Q: What does r2SCAN+rVV10 give for the reaction B-O + NH3 → B-NH2 + H-O of one molecule with one B-O bond in BPSG (Si28B6P4O75 model, Si:B:P = 14:3:2) (at one 1.37 Å bond picked as typical, with the attacked B bonded to 3 O, and the leaving O to 1 B and 1 Si at an angle of 138° to the bond, at the transition state) (remark: the glass is a bond-switching model)?
A: The ν_imag (rest of the glass frozen) is 834 cm^-1, the distance between the attacked B and the leaving O is 2.17 Å, the r(B_attacked–N_molecule) is 1.53 Å, the interatomic distance between the reacting molecule's N and the migrating H is 1.19 Å and the distance d(O–H) between the leaving and transferred atoms is 1.30 Å.

Q: What does r2SCAN+rVV10 give for the reaction B-C + H2 → B-H + H-C of one molecule with one B-C bond in amorphous SiBCN with 8% H (modelled as Si28B24N54C8H10) (at one 1.72 Å bond picked for a low transition state, with the attacked B bonded to 1 N and 2 C, and the leaving C to 4 B at angles of 87°, 109° and 119° to the bond, at the transition state) (remark: the glass is a bond-switching model; other bonds change too)?
A: The ν_imag (rest of the glass frozen) is 718 cm^-1, the distance between the attacked B and the leaving C is 2.13 Å, the B···H separation of the attacked centre and the guest molecule's attacking atom is 1.32 Å, the distance between the attacking H of the molecule and the transferred H is 0.95 Å and the distance d(C–H) between the leaving and transferred atoms is 1.71 Å.

Task: estimate the r2SCAN+rVV10 result for the reaction Si-O + H2O → Si-OH + H-O of one molecule with one Si-O bond in amorphous SiOCN containing 11 atomic percent hydrogen (modeled as Si40O40N18C10H14) (at one 1.67 Å bond picked for a low product, with the attacked Si bonded to 3 O and 1 C, and the leaving O to 2 Si at an angle of 172° to the bond, at the transition state) (remark: the glass is a bond-switching model).
Answer: ν_imag (rest of the glass frozen) 687 cm^-1, distance between the attacked Si and the leaving O 2.11 Å, r(Si_attacked–O_molecule) 1.78 Å, interatomic distance between the reacting molecule's O and the migrating H 1.14 Å and distance d(O–H) between the leaving and transferred atoms 1.29 Å

Q: What does r2SCAN+rVV10 give for the reaction Si-O + HF → Si-F + H-O of one molecule with one Si-O bond in organosilicate glass (SiCOH) with two methyl groups to three Si (modelled as Si27C18O45H54) (at one 1.63 Å bond picked as typical, with the attacked Si bonded to 3 O and 1 C, and the leaving O to 2 Si at an angle of 148° to the bond, at the transition state) (remark: the glass is a bond-switching model; the highest of 2 saddles)?
A: The ν_imag (rest of the glass frozen) is 171 cm^-1, the distance between the attacked Si and the leaving O is 1.79 Å, the r(Si_attacked–F_molecule) is 2.00 Å, the interatomic distance between the reacting molecule's F and the migrating H is 1.33 Å and the distance d(O–H) between the leaving and transferred atoms is 1.07 Å.

Q: What does r2SCAN+rVV10 give for the reaction Si-H + HF → Si-F + H2 of one molecule with one Si-H bond in hydrogenated amorphous silicon carbonitride (a-SiCN:H, 21 at.% H, Si46N32C26H28 cell) (at one 1.49 Å bond picked as typical, with the attacked Si bonded to H at 1.49, N at 1.87, C at 1.88 and C at 1.98 Å, and the leaving H to 1 Si, at the transition state) (remark: the glass is a bond-switching model)?
A: The ν_imag (rest of the glass frozen) is 790 cm^-1, the distance between the attacked Si and the leaving H is 1.74 Å, the r(Si_attacked–F_molecule) is 2.12 Å, the interatomic distance between the reacting molecule's F and the migrating H is 1.22 Å and the leaving-H to transferred-H distance is 0.94 Å.

Q: What does r2SCAN+rVV10 give for the reaction Si-OH + H2O → Si-OH + H2O of one molecule with one Si-OH bond in OH-containing amorphous SiO2 (OH/Si molar ratio 1/6, cell composition Si36O75H6) (at one 1.6 Å bond picked as typical, with the attacked Si bonded to 4 O, and the leaving O to 1 H and 1 Si at an angle of 126° to the bond, at the transition state) (remark: the glass is a bond-switching model)?
A: The ν_imag (rest of the glass frozen) is 983 cm^-1, the distance between the attacked Si and the leaving O is 1.78 Å, the r(Si_attacked–O_molecule) is 1.81 Å, the interatomic distance between the reacting molecule's O and the migrating H is 1.29 Å and the distance d(O–H) between the leaving and transferred atoms is 1.14 Å.

Q: What does r2SCAN+rVV10 give for the reaction Si-O + H2 → Si-H + H-O of one molecule with one Si-O bond in FSG dielectric (SiOF) with [F] = 7 at.% (Si36F8O68) (at one 1.62 Å bond picked as typical, with the attacked Si bonded to 4 O, and the leaving O to 2 Si at an angle of 142° to the bond, at the transition state) (remark: the glass is a bond-switching model)?
A: The ν_imag (rest of the glass frozen) is 1023 cm^-1, the distance between the attacked Si and the leaving O is 1.84 Å, the Si···H separation of the attacked centre and the guest molecule's attacking atom is 1.64 Å, the distance between the attacking H of the molecule and the transferred H is 1.16 Å and the distance d(O–H) between the leaving and transferred atoms is 1.11 Å.

Task: estimate the r2SCAN+rVV10 result for the reaction Si-N + H2 → Si-H + H-N of one molecule with one Si-N bond in amorphous SiN:H containing 20 at.% hydrogen (modeled as Si44N62H26) (at one 1.75 Å bond picked for a low transition state, with the attacked Si bonded to 4 N, and the leaving N to 3 Si at angles of 116° and 133° to the bond, at the transition state) (remark: the glass is a bond-switching model; other bonds change too; the attacked bond doesn't fully break).
Answer: ν_imag (rest of the glass frozen) 1228 cm^-1, distance between the attacked Si and the leaving N 1.94 Å, Si···H separation of the attacked centre and the guest molecule's attacking atom 1.65 Å, distance between the attacking H of the molecule and the transferred H 0.98 Å and distance d(N–H) between the leaving and transferred atoms 1.42 Å

Task: estimate the r2SCAN+rVV10 result for the reaction Hf-O + HF → Hf-F + H-O of one molecule with one Hf-O bond in amorphous Hf2Si2O5N2 (at one 1.89 Å bond picked as typical, with the attacked Hf bonded to 3 O and 2 N, and the leaving O to 1 Si and 1 Hf at an angle of 157° to the bond, at the transition state) (remark: a learned potential made the glass; the attacked bond doesn't fully break).
Answer: ν_imag (rest of the glass frozen) 221 cm^-1, distance between the attacked Hf and the leaving O 2.08 Å, r(Hf_attacked–F_molecule) 2.10 Å, interatomic distance between the reacting molecule's F and the migrating H 1.56 Å and distance d(O–H) between the leaving and transferred atoms 1.02 Å

Task: estimate the r2SCAN+rVV10 result for the reaction Si-O + NH3 → Si-NH2 + H-O of one molecule with one Si-O bond in non-crystalline SiO2 of normal mass density from a bond-switching simulation (at one 1.61 Å bond picked as typical, with the attacked Si bonded to 4 O, and the leaving O to 2 Si at an angle of 132° to the bond, at the transition state) (remark: the glass is a bond-switching model; the attacked bond doesn't fully break).
Answer: ν_imag (rest of the glass frozen) 103 cm^-1, distance between the attacked Si and the leaving O 1.98 Å, r(Si_attacked–N_molecule) 1.81 Å, interatomic distance between the reacting molecule's N and the migrating H 1.54 Å and distance d(O–H) between the leaving and transferred atoms 1.05 Å

Task: estimate the r2SCAN+rVV10 result for the reaction B-N + H2 → B-H + H-N of one molecule with one B-N bond in a-BN (sp²) (at one 1.48 Å bond picked for a low transition state, with the attacked B bonded to 3 N, and the leaving N to 3 B at angles of 102° and 143° to the bond, at the transition state) (remark: the glass is a bond-switching model; the highest of 3 saddles; the H passes by way of another atom).
Answer: ν_imag (rest of the glass frozen) 357 cm^-1, distance between the attacked B and the leaving N 1.54 Å, B···H separation of the attacked centre and the guest molecule's attacking atom 1.76 Å, distance between the attacking H of the molecule and the transferred H 0.84 Å and distance d(N–H) between the leaving and transferred atoms 2.41 Å

Task: estimate the r2SCAN+rVV10 result for the reaction Si-CH3 + NH3 → Si-NH2 + CH4 of one molecule with one Si-CH3 bond in hydrogenated amorphous silicon carbide (SiC:H) with 42% H (modelled as Si40C44H60) (at one 1.88 Å bond picked as typical, with the attacked Si bonded to 4 C, and the leaving C to 3 H and 1 Si at angles of 106°, 108° and 120° to the bond, at the transition state) (remark: the glass is a bond-switching model).
Answer: ν_imag (rest of the glass frozen) 711 cm^-1, distance between the attacked Si and the leaving C 2.71 Å, r(Si_attacked–N_molecule) 1.91 Å, interatomic distance between the reacting molecule's N and the migrating H 1.09 Å and distance d(C–H) between the leaving and transferred atoms 1.71 Å

Q: What does r2SCAN+rVV10 give for the reaction P-O + NH3 → P-NH2 + H-O of one molecule with one P-O bond in glassy phosphosilicate network of composition Si32P4O74 with 0.125 P atoms per Si (at one 1.55 Å bond picked as typical, with the attacked P bonded to 4 O, and the leaving O to 1 P and 1 Si at an angle of 147° to the bond, at the transition state) (remark: the glass is a bond-switching model)?
A: The ν_imag (rest of the glass frozen) is 280 cm^-1, the distance between the attacked P and the leaving O is 2.41 Å, the r(P_attacked–N_molecule) is 1.74 Å, the interatomic distance between the reacting molecule's N and the migrating H is 1.10 Å and the distance d(O–H) between the leaving and transferred atoms is 1.49 Å.

Task: estimate the r2SCAN+rVV10 result for the reaction Hf-O + CH3OH → Hf-OCH3 + H-O of one molecule with one Hf-O bond in amorphous HfO2 (at one 2.17 Å bond picked as typical, with the attacked Hf bonded to 7 O, and the leaving O to 4 Hf at angles of 101°, 106° and 130° to the bond, at the transition state) (remark: a learned potential made the glass; the attacked bond doesn't fully break; a higher saddle may lie on the way).
Answer: ν_imag (rest of the glass frozen) 303 cm^-1, distance between the attacked Hf and the leaving O 2.40 Å, r(Hf_attacked–O_molecule) 2.10 Å, interatomic distance between the reacting molecule's O and the migrating H 1.21 Å and distance d(O–H) between the leaving and transferred atoms 1.20 Å

Q: What does r2SCAN+rVV10 give for the reaction Si-Si + H2O → Si-OH + H-Si of one molecule with one Si-Si bond in Si52N56H16 supercell representing Si-rich amorphous SiN:H with 13 at% H (at one 2.34 Å bond picked as typical, with the attacked Si bonded to 3 N and 1 Si, and the leaving Si to 2 N and 2 Si at angles of 98°, 118° and 121° to the bond, at the transition state) (remark: the glass is a bond-switching model; leaves out any barrier to the bond's final parting)?
A: The ν_imag (rest of the glass frozen) is 1041 cm^-1, the Si···Si separation between the attacked centre and the departing atom is 2.35 Å, the r(Si_attacked–O_molecule) is 1.90 Å, the interatomic distance between the reacting molecule's O and the migrating H is 1.26 Å and the distance d(Si–H) between the leaving and transferred atoms is 1.89 Å.

Q: What does r2SCAN+rVV10 give for the reaction Si-CH3 + CH3OH → Si-OCH3 + CH4 of one molecule with one Si-CH3 bond in hydrogenated amorphous silicon carbonitride (SiCN:H) with 39% H (modelled as Si36N22C28H54) (at one 1.86 Å bond picked for a low transition state, with the attacked Si bonded to 2 N and 2 C, and the leaving C to 3 H and 1 Si at angles of 110°, 111° and 112° to the bond, at the transition state) (remark: the glass is a bond-switching model)?
A: The ν_imag (rest of the glass frozen) is 896 cm^-1, the distance between the attacked Si and the leaving C is 2.18 Å, the r(Si_attacked–O_molecule) is 1.85 Å, the interatomic distance between the reacting molecule's O and the migrating H is 1.11 Å and the distance d(C–H) between the leaving and transferred atoms is 1.51 Å.

Q: What does r2SCAN+rVV10 give for the reaction Si-CH3 + HCl → Si-Cl + CH4 of one molecule with one Si-CH3 bond in organosilicate glass (SiCOH) with one methyl group to each Si (modelled as Si22C22O33H66) (at one 1.84 Å bond picked as typical, with the attacked Si bonded to 3 O and 1 C, and the leaving C to 3 H and 1 Si at angles of 109°, 112° and 112° to the bond, at the transition state) (remark: the glass is a bond-switching model)?
A: The ν_imag (rest of the glass frozen) is 218 cm^-1, the distance between the attacked Si and the leaving C is 2.25 Å, the r(Si_attacked–Cl_molecule) is 2.72 Å, the interatomic distance between the reacting molecule's Cl and the migrating H is 1.89 Å and the distance d(C–H) between the leaving and transferred atoms is 1.19 Å.

Task: estimate the r2SCAN+rVV10 result for the reaction Si-C + H2O → Si-OH + H-C of one molecule with one Si-C bond in carbon-bridged OSG (SiCOH) with bridging CH2:O = 1:3 (model Si32C16O48H32) (at one 1.86 Å bond picked as typical, with the attacked Si bonded to 2 O and 2 C, and the leaving C to 2 H and 2 Si at angles of 108°, 110° and 118° to the bond, at the transition state) (remark: the glass is a bond-switching model).
Answer: ν_imag (rest of the glass frozen) 919 cm^-1, distance between the attacked Si and the leaving C 2.28 Å, r(Si_attacked–O_molecule) 1.92 Å, interatomic distance between the reacting molecule's O and the migrating H 1.28 Å and distance d(C–H) between the leaving and transferred atoms 1.29 Å

Q: What does r2SCAN+rVV10 give for the reaction Si-H + H2 → Si-H + H2 of one molecule with one Si-H bond in hydrogenated amorphous silicon (a-Si:H) containing 10% hydrogen (H12Si108 supercell) (at one 1.5 Å bond picked as typical, with the attacked Si bonded to H at 1.50, Si at 2.38, Si at 2.39 and Si at 2.41 Å, and the leaving H to 1 Si, at the transition state) (remark: a learned potential made the glass; other bonds change too)?
A: The ν_imag (rest of the glass frozen) is 1278 cm^-1, the distance between the attacked Si and the leaving H is 1.74 Å, the Si···H separation of the attacked centre and the guest molecule's attacking atom is 1.74 Å, the distance between the attacking H of the molecule and the transferred H is 1.22 Å and the leaving-H to transferred-H distance is 0.94 Å.

Task: estimate the r2SCAN+rVV10 result for the reaction Hf-O + HCl → Hf-Cl + H-O of one molecule with one Hf-O bond in glassy HfSiO4 (at one 1.99 Å bond picked for a low transition state, with the attacked Hf bonded to 5 O, and the leaving O to 1 Si and 1 Hf at an angle of 109° to the bond, at the transition state) (remark: a learned potential made the glass; the attacked bond doesn't fully break).
Answer: ν_imag (rest of the glass frozen) 337 cm^-1, distance between the attacked Hf and the leaving O 2.09 Å, r(Hf_attacked–Cl_molecule) 2.84 Å, interatomic distance between the reacting molecule's Cl and the migrating H 1.47 Å and distance d(O–H) between the leaving and transferred atoms 1.32 Å

Q: What does r2SCAN+rVV10 give for the reaction Al-O + H2O → Al-OH + H-O of one molecule with one Al-O bond in glassy HfAl2O5 (at one 1.75 Å bond picked as typical, with the attacked Al bonded to 4 O, and the leaving O to 1 Al and 2 Hf at angles of 96° and 126° to the bond, at the transition state) (remark: a learned potential made the glass; other bonds change too; the attacked bond doesn't fully break)?
A: The ν_imag (rest of the glass frozen) is 831 cm^-1, the distance between the attacked Al and the leaving O is 1.82 Å, the r(Al_attacked–O_molecule) is 1.95 Å, the interatomic distance between the reacting molecule's O and the migrating H is 1.33 Å and the distance d(O–H) between the leaving and transferred atoms is 1.15 Å.

Q: What does r2SCAN+rVV10 give for the reaction Si-CH3 + HCl → Si-Cl + CH4 of one molecule with one Si-CH3 bond in organosilicate glass (SiCOH) with one methyl group to three Si (modelled as Si30C10O55H30) (at one 1.84 Å bond picked for a low transition state, with the attacked Si bonded to 3 O and 1 C, and the leaving C to 3 H and 1 Si at angles of 110°, 111° and 112° to the bond, at the transition state) (remark: the glass is a bond-switching model)?
A: The ν_imag (rest of the glass frozen) is 267 cm^-1, the distance between the attacked Si and the leaving C is 2.16 Å, the r(Si_attacked–Cl_molecule) is 2.60 Å, the interatomic distance between the reacting molecule's Cl and the migrating H is 1.85 Å and the distance d(C–H) between the leaving and transferred atoms is 1.20 Å.

Q: What does r2SCAN+rVV10 give for the reaction Si-O + H2O → Si-OH + H-O of one molecule with one Si-O bond in glassy Y2Si2O7 (at one 1.62 Å bond picked for a low transition state, with the attacked Si bonded to 4 O, and the leaving O to 1 Si and 2 Y at angles of 94° and 126° to the bond, at the transition state) (remark: a learned potential made the glass; other bonds change too; the attacked bond doesn't fully break)?
A: The ν_imag (rest of the glass frozen) is 87 cm^-1, the distance between the attacked Si and the leaving O is 1.71 Å, the r(Si_attacked–O_molecule) is 2.16 Å, the interatomic distance between the reacting molecule's O and the migrating H is 1.73 Å and the distance d(O–H) between the leaving and transferred atoms is 1.00 Å.